Formula & Space group & System & Theory & Remark & Maximum zone-center phonon frequency (no LO-TO splitting) [1/cm] \\
\hline
ZnB2O4 & Cccm & - & HSE06 & without LO-TO splitting & 1273 \\
Ruddlesden-Popper Ba2SnO4 & I4/mmm & - & PBEsol & without LO-TO splitting & 601 \\
Sr2Ca2Mg2AsP3 & Cm, #8 & +0.75% shear strain between [001] and [010] & r2SCAN & without LO-TO splitting & 344 \\
KLi2As & R3m, #160 & - & PBEsol & without LO-TO splitting & 440 \\
Sc4Te3SeS3 & C2 & - & PBEsol & without LO-TO splitting & 333 \\
Ca2Pt2Ga & Immm, #71 & on the lattice of Ca2Pt2Sn & PBEsol & without LO-TO splitting & 200 \\
BaScSe2F & P4/mmm, #123 & - & PBEsol & without LO-TO splitting & 369 \\
A15 Nb3Au & - & -1.5% biaxial strain in the (111) plane & r2SCAN & without LO-TO splitting & 230 \\
ScS & P63/mmc, #194 & - & HSE06 & without LO-TO splitting & 313 \\
K2GaO2F & P-3m1, #164 & - & r2SCAN & without LO-TO splitting & 543 \\
ZrCo2As2 & I4/mmm & - & HSE06 & without LO-TO splitting & 333 \\
Ta2VB4 & Immm, #71 & - & PBEsol & without LO-TO splitting & 935 \\
GdOBr & P4/nmm, #129 & - & SevenNet-0 (machine-learned potential) & without LO-TO splitting & 582 \\
ordered CoGa0.5Al0.5 & Fm-3m, #225 & - & r2SCAN & without LO-TO splitting & 348 \\
TaW3N4 & Cmm2 & - & SevenNet-l3i5 (machine-learned potential) & without LO-TO splitting & 581 \\
LiO2Cl & Cmcm, #63 & - & SevenNet-l3i5 (machine-learned potential) & without LO-TO splitting & 809 \\
Ga2NP & R3m, #160 & +3% biaxial strain in the (0001) plane, other dimensions held & r2SCAN & without LO-TO splitting & 620 \\
SrMg2TeO6 & R-3, #148 & at 2.5 GPa & r2SCAN & without LO-TO splitting & 765 \\
TaW2B6 & R-3m, #166 & -1.5% uniaxial strain along [11-20] & PET-OMAD-S (machine-learned potential) & without LO-TO splitting & 909 \\
ordered Sn0.1Ge0.3Si0.6 & I-4m2, #119 & - & GFN1-xTB (tight binding) & without LO-TO splitting & 461 \\
Pt6SnPb5 & R32, #155 & -1.5% biaxial strain in the (0001) plane & PET-MAD-S 1.6 (machine-learned potential) & without LO-TO splitting & 165 \\
K2TlAsBr6 & R3, #146 & on the lattice of K2TlAsCl6 & r2SCAN & without LO-TO splitting & 180 \\
SrBeSbH & P3m1, #156 & -3% uniaxial strain along [0001] & PBEsol & without LO-TO splitting & 1486 \\
Cr4N & Cmmm, #65 & - & HSE06 & without LO-TO splitting & 616 \\